Calculated properties

formula, symmetry, method, theoretical E_gap [eV], measured
BiSeBr, P63mc, rev-vdW-DF2, 1.2, BiSeBr (Pnma): optical gap 1.54 eV (light polarised E perpendicular to c)